How well do first-principles methods describe genthelvite (Zn4Be3Si3O12S)?

Density. Calculations give 3.73 g/cm³ with r²SCAN. Experiment gives 3.59 g/cm³ (genthelvite, single crystal, natural crystal).